| crystal | symmetry | system | method | result |
|---|---|---|---|---|
| monoclinic Al2B2N3As(010) | Cm, monoclinic | 6.6 Å slab | r2SCAN meta-GGA | electron affinity 3.34 eV |
| Sn4Ge5Si7 | Cm | - | r2SCAN meta-GGA | lattice parameter a 27.82 Å; lattice parameter b 4.080 Å; length of lattice vector c 7.091 Å |
| γ′-trinickel aluminide | Pm-3m, cubic | - | MACE-MPA-0 (machine-learned potential) | cell volume per atom 11.3 Å³ per atom |
| monoclinic YSc2Al2N5 | C2/m, monoclinic | - | r2SCAN meta-GGA | effective mass of electrons 0.41 m_e |